Computed values

compound; system; theory; remark; result
a-HfO2 with an OH site density of 6.7 sites/nm²; "reaction O-H* + Hf(OiPr)4 → O-Hf(OiPr)3* + iPrOH (Hf(OiPr)4 = tetraisopropoxohafnium) at a full inhibitor layer of aniline (bound by aniline + OH* → C6H6N* + H2O; 4.2 per nm²), 10 Pa gas pressure, 1.19 nm² cell"; transition-state theory on ωB97M-V//r2SCAN+rVV10; "not checked against measurements; a surface atom is drawn up, over an unknown barrier; an unconfirmed saddle; crowded by its periodic images; one patch of a glass that a learned potential made; with estimated vibrations"; "log10 of the site-normalized net reaction rate in s⁻¹ at 150 °C, with competing channels neglected -12.6; log10 of the site-normalized net reaction rate in s⁻¹ at 250 °C, with competing channels neglected -11.2; log10 of the site-normalized net reaction rate in s⁻¹ at 350 °C, with competing channels neglected -10.2"
α-cristobalite SiO2(101) slab terminated with chlorine at 4.9 atoms/nm²; reaction Mo(PhEt)2 → Mo(PhEt)* + PhEt (Mo(PhEt)2 = bis(ethylbenzene)molybdenum), 10 Pa gas pressure, 1.63 nm² cell; transition-state theory on HSE06-D3(BJ)//r2SCAN+rVV10; "r2SCAN+rVV10 missed its lab check on sticking probabilities; a higher saddle may lie on the way; a lower path may exist; an upper limit"; "log10 of the site-normalized net reaction rate in s⁻¹ at 150 °C, with competing channels neglected -23.3; log10 of the site-normalized net reaction rate in s⁻¹ at 250 °C, with competing channels neglected -19.0; log10 of the site-normalized net reaction rate in s⁻¹ at 350 °C, with competing channels neglected -16.0; log10 of the site-normalized net reaction rate in s⁻¹ at 450 °C, with competing channels neglected -13.9"
bare W(110); "reaction MoO2(acac)2 → C10H13MoO6* + H* (by C-H scission; MoO2(acac)2 = bis(acetylacetonato)dioxomolybdenum) at a full inhibitor layer of aniline (bound by aniline → C6H6N* + ½ H2; 2.7 per nm²), 1.48 nm² cell, gas at 10 Pa"; transition-state theory on optB88-vdW//r2SCAN+rVV10; "not checked against measurements; a product has no bond to the surface, and might desorb; assumes that the H is carried off; with estimated vibrations"; "log10 of the site-normalized net reaction rate in s⁻¹ at 150 °C, with competing channels neglected -11.8; log10 of the site-normalized net reaction rate in s⁻¹ at 250 °C, with competing channels neglected -7.0; log10 of the site-normalized net reaction rate in s⁻¹ at 350 °C, with competing channels neglected -3.8"
TiN (100), bare; "reaction [C4H9S]* + CCTBA → [C4H9S]Co2(CO)5(C6H10)* + CO (CCTBA = dicobalt hexacarbonyl tert-butylacetylene) at a full inhibitor layer of butanethiol (bound by BuSH → C4H9S* + ½ H2; 5.6 per nm²), 10 Pa gas pressure, 1.78 nm² cell"; transition-state theory on rev-vdW-DF2//r2SCAN+rVV10; "not checked against measurements; from a constrained structure, not a true saddle; its electronic state is in doubt; the final products' energy is unknown; the reference layer relaxed to a lower form; with estimated vibrations"; "log10 of the site-normalized net reaction rate in s⁻¹ at 150 °C, with competing channels neglected -75.6; log10 of the site-normalized net reaction rate in s⁻¹ at 250 °C, with competing channels neglected -61.6; log10 of the site-normalized net reaction rate in s⁻¹ at 350 °C, with competing channels neglected -52.0"
clean copper (111) surface; "reaction HfCp(NMe2)3 → Hf(C5H5)(NMe2)2* + NMe2* (HfCp(NMe2)3 = (cyclopentadienyl)tris(dimethylamido)hafnium) at a full inhibitor layer of butyltrihydroxysilane (bound by Si(nBu)(OH)3 → SiC4H11O3* + ½ H2; 5.4 per nm²), 10 Pa gas pressure, 1.48 nm² cell"; transition-state theory on optB88-vdW//r2SCAN+rVV10; "not checked against measurements; a surface atom is drawn up, over an unknown barrier; from a constrained structure, not a true saddle; its electronic state is in doubt; the final products' energy is unknown; the reference layer relaxed to a lower form; with estimated vibrations"; "log10 of the site-normalized net reaction rate in s⁻¹ at 150 °C, with competing channels neglected -36.7; log10 of the site-normalized net reaction rate in s⁻¹ at 250 °C, with competing channels neglected -30.8; log10 of the site-normalized net reaction rate in s⁻¹ at 350 °C, with competing channels neglected -26.7"
clean ruthenium (0001) surface; "reaction HfCl4 → HfCl3* + Cl* at a full inhibitor layer of 1,3-diisopropylimidazol-2-ylidene (bound by IiPr → C9H15N2* + ½ H2; 1.9 per nm²), 10 Pa gas pressure, 1.57 nm² cell"; transition-state theory on rev-vdW-DF2//r2SCAN+rVV10; "not checked against measurements; an unconfirmed saddle; the inhibitors move aside, over an unknown barrier; with estimated vibrations"; "log10 of the site-normalized net reaction rate in s⁻¹ at 150 °C, with competing channels neglected -14.2; log10 of the site-normalized net reaction rate in s⁻¹ at 250 °C, with competing channels neglected -11.6; log10 of the site-normalized net reaction rate in s⁻¹ at 350 °C, with competing channels neglected -10.3"